DFT results

| compound | symmetry | case | method | remark | result |
|---|---|---|---|---|---|
| TiFe2Ni4Zn2Al3 | P-3m1 | - | DFT-r2SCAN | - | formation energy -0.38 eV/atom |
| In3B4 | C2/m | - | DFT-r2SCAN | - | formation energy 0.05 eV/atom |
| SrSnSe2 | P4/mmm | - | r2SCAN+rVV10 | - | bulk elastic modulus 51 GPa |
| RuSbTe4 | Pm | without spin polarization | r2SCAN+rVV10 | - | formation energy -0.22 eV/atom |
| InSn3Sb | Imm2 | - | r2SCAN+rVV10 | - | D_calc 5.65 g/cm³; energy relative to the most stable decomposition products 18 meV/atom; cohesive energy 3.23 eV/atom; density of states at the Fermi energy 0.00 per eV per atom |
| YSn2TaN4 | P3m1 | - | r2SCAN+rVV10 | - | formation energy -0.80 eV/atom |
| SrRu2SiBi2 | P4/nmm | - | DFT-r2SCAN | - | volume per atom 22.3 Å^3/atom |
| CdSb4Se4 | P-3m1 | - | r2SCAN+D4 | - | magnetization M 0.00 Bohr magnetons per atom |
| Cs7KTl4Mn4Br12Cl12 | Cm | - | r2SCAN+rVV10 | - | formation energy -1.61 eV/atom |
| AgZn2GaS4 | Pmn2_1 | - | the Wannier-Mott model (on r2SCAN's masses and permittivity) | by the Wannier-Mott model | calculated exciton binding energy included in the optical gap 0.06 eV |
| La2NiO5 | Pc | - | r2SCAN+U | the magnetic order is undecided | site magnetic moment (max.) 1.42 μB; net magnetization 0.11 T; abs(P(EF)) 100 %; energy of the lowest non-ferromagnetic order relative to the ferromagnetic state 0.0 meV per magnetic atom |
| AlSn2Bi | Pmn2_1 | - | r2SCAN+rVV10 | - | volume per atom 33.4 Å^3/atom |
| MnInGaAlO6 | Pna2_1 | - | DFT-HSE06 | - | calculated band gap 3.16 eV |
| Ta6GeBi | P-1 | - | DFT-r2SCAN | - | D_calc 14.53 g/cm³; energy relative to the most stable decomposition products 44 meV/atom; cohesive energy 6.86 eV/atom; density of states at the Fermi energy 0.67 per eV per atom |
| CuAl2PN4 | Pnma | - | DFT-HSE06 | - | calculated band gap 3.65 eV |
| ZrTiMn4(110) slab | F-43m | - | DFT-PBEsol | - | specific surface energy 2.98 J/m2 |
| Ti2ON2 | Iba2 | - | r2SCANh | - | calculated band gap 1.88 eV |
| CuAu2TiSe4 | P2/m | - | r2SCAN+rVV10 | - | volume per atom 23.5 Å^3/atom |
| ScIrH3 | Cmcm | - | DFT-r2SCAN | - | shear elastic modulus 73 GPa; Young's modulus 183 GPa |
| CaTi2Te5 | C2/m | - | DFT-r2SCAN | - | formation energy -1.06 eV/atom |
| TiIrF5 | Cmmm | - | r2SCAN+U+rVV10 | - | volume per atom 16.3 Å^3/atom |
| LiFeSiO4 | C2221 | - | DFT-r2SCAN | - | bulk elastic modulus 58 GPa |
| BiCuNi2O6 | Pnma | - | r2SCAN+U+rVV10 | - | magnetization M 0.60 Bohr magnetons per atom |
| Cu2ZnMnIn2O6 | Pc | - | r2SCAN+U | - | bulk elastic modulus 136 GPa |